Calculated properties

Pd6B (C2/m), nonmagnetic calculation / r2SCAN meta-GGA / mean atomic volume: 14.0 Å^3/atom
MgSn5N4 (P-3m1) / r2SCAN+rVV10 / mean atomic volume: 16.1 Å^3/atom
V12Cu3Ga4AlN4 (R3) / r2SCAN meta-GGA / mean atomic volume: 11.5 Å^3/atom
Ag2InAs (Pmm2) / r2SCAN+rVV10 / mean atomic volume: 22.6 Å^3/atom
MnFeSe2I (P-1) / r2SCAN+rVV10 / mean atomic volume: 27.8 Å^3/atom
Ti2VMoTe5 (P-1) / r2SCAN+rVV10 / mean atomic volume: 23.9 Å^3/atom
Mn2Al3 (I4/mmm) / r2SCAN+rVV10 / mean atomic volume: 14.1 Å^3/atom
Li4O (Pmmn) / r2SCAN meta-GGA / mean atomic volume: 13.3 Å^3/atom
HfZr3C2 (R-3m) / r2SCAN meta-GGA / mean atomic volume: 17.2 Å^3/atom
RuWO4 (P21) / r2SCAN meta-GGA / mean atomic volume: 10.8 Å^3/atom
Ti5FePd14 (P4/m) / r2SCAN meta-GGA / mean atomic volume: 14.7 Å^3/atom
Mg7Fe22O40 (Cm) / r2SCAN+U / mean atomic volume: 10.9 Å^3/atom